First-principles data

With r2SCAN+rVV10, we obtain for GaN (wurtzite), Ca content 16.7% and Hf content 16.7% of cation sites (unstressed, one Ga32Ca8Hf8N48 SQS, uniform polarity inversion across the flat-layer hexagonal state) a mean travel of the anions relative to the cations of 1.206 Å and an effective charge of an anion over its travel of -3.04 e. Calculations on Ce-substituted Pca2₁ HfO2, 3.12% of cation sites (stress-free, one SQS (Hf31CeO64), homogeneous switching, polar layers become spacers and spacers become polar) with r2SCAN+rVV10 yield a mean travel of the anions relative to the cations of 0.567 Å and an effective charge of an anion over its travel of -1.94 e. With r2SCAN+rVV10, we obtain for polar orthorhombic HfO2 (space group 29) with cation-site Ba at 3.12% and compensating O vacancies on 1.56% of the O sublattice ((001) film, 0% biaxial strain, Hf31BaO63 SQS cell, homogeneous polarization switching via Pbcm with O crossing the cation planes) a mean travel of the anions relative to the cations of 0.670 Å and an effective charge of an anion over its travel of -2.05 e. Calculations on Ge-substituted Pca2₁ ZrO2, 6.25% of cation sites ((001) film, -1% biaxial strain, Zr30Ge2O64 SQS cell, homogeneous polarization switching via Pbcm with O crossing the cation planes) with r2SCAN+rVV10 yield a mean travel of the anions relative to the cations of 0.780 Å and an effective charge of an anion over its travel of -2.01 e.